crystal	space group	theory	result
tetragonal Ba5MgAg4	No. 123	DFT (r2SCAN)	product of resistivity and electron mean free path along the least favourable axis 18.4 ×10⁻¹⁶ Ω m²
orthorhombic MgPtSi	No. 62	DFT (r2SCAN)	product of resistivity and electron mean free path along the least favourable axis 34.7 ×10⁻¹⁶ Ω m²
tetragonal LaCoRuGa2	No. 119	DFT (r2SCAN)	product of resistivity and electron mean free path along the least favourable axis 44.5 ×10⁻¹⁶ Ω m²; spin polarization of the current 19 %
AgCu2GeS4	I-42m	DFT (r2SCAN)	product of resistivity and electron mean free path along the least favourable axis 25.2 ×10⁻¹⁶ Ω m²
tetragonal Zr2PdPtCu2In2	No. 115	DFT (r2SCAN)	product of resistivity and electron mean free path along the least favourable axis 22.3 ×10⁻¹⁶ Ω m²
tetragonal Y2TiZnAs2O2	No. 115	DFT (r2SCAN)	product of resistivity and electron mean free path along the least favourable axis 352 ×10⁻¹⁶ Ω m²
orthorhombic RuCuZn3	No. 63	DFT (r2SCAN)	product of resistivity and electron mean free path along the least favourable axis 19.0 ×10⁻¹⁶ Ω m²
monoclinic LiU2PuS4	No. 10	DFT (r2SCAN)	product of resistivity and electron mean free path along the least favourable axis 335 ×10⁻¹⁶ Ω m²
monoclinic Y6GeAs3S2	No. 12	DFT (r2SCAN)	product of resistivity and electron mean free path along the least favourable axis 47.2 ×10⁻¹⁶ Ω m²
tetragonal Sc2Pt4GaAl	No. 123	DFT (r2SCAN)	product of resistivity and electron mean free path along the least favourable axis 10.2 ×10⁻¹⁶ Ω m²
orthorhombic MgGa4Al3	No. 51	DFT (r2SCAN)	product of resistivity and electron mean free path along the least favourable axis 9.15 ×10⁻¹⁶ Ω m²
monoclinic La2RhAuGa	No. 11	DFT (r2SCAN)	product of resistivity and electron mean free path along the least favourable axis 26.8 ×10⁻¹⁶ Ω m²